Computed values

YSc3O6 (#206); HSE06; calculated lowest direct bandgap: 5.48 eV; calculated electronic band gap Eg with SOC included: 5.43 eV; density ρ: 4.22 g cm⁻³; energy relative to the most stable decomposition products: 33 meV atom⁻¹